First-principles data

PET-MAD-S 1.6 (machine-learned potential) gives Cs2YScSe4 (P-3m1) (under biaxial strain of +2.4% in the (11-20) plane) an atomic volume of 32 Å³/atom.
MS-PBEl gives LaAu3Al2 (P6/mmm) an atomic volume of 20 Å³/atom.
GGA-PBEsol gives Ruddlesden-Popper Ba4Zr3S10 (I4/mmm) (+3% uniaxial deformation along [110]) an atomic volume of 26 Å³/atom.
SevenNet-0 (machine-learned potential) predicts that Cs2AuAs (Cmcm) has an atomic volume of 39 Å³/atom.
MACE-MPA-0 (machine-learned potential) predicts that BaPb2Te3 (P-3m1) has an atomic volume of 38 Å³/atom.
GAM gives Yb3InC (Pm-3m) (-0.5% uniaxial deformation along [111]) an atomic volume of 26 Å³/atom.
r2SCAN meta-GGA predicts that Pd6NiIn2 (C2/m) has an atomic volume of 16 Å³/atom.
r2SCAN meta-GGA predicts that CoNi4Al5 (P3m1) (remark: doubtful) has an atomic volume of 13 Å³/atom.
MS2 gives Ti3HfCN3 (P4/mmm) an atomic volume of 10 Å³/atom.
HSE06 hybrid DFT predicts that KNaBeGeI6 (R3) has an atomic volume of 43 Å³/atom.
GGA-PBEsol predicts that HfZrInAl (P4mm) has an atomic volume of 20 Å³/atom.
HSE03 gives Hf3Ga2 (P4/mbm) an atomic volume of 19 Å³/atom.
HSE06+D3 predicts that TeAsBr (P2_1/m) has an atomic volume of 30 Å³/atom.
PET-OMAD-S (machine-learned potential) predicts that Sr2MgS3 (P-3m1) has an atomic volume of 23 Å³/atom.
GGA-PBEsol predicts that Cd3Hg3S2Te4 (Pm) has an atomic volume of 31 Å³/atom.
r2SCAN meta-GGA predicts that YInCO (P63mc) has an atomic volume of 16 Å³/atom.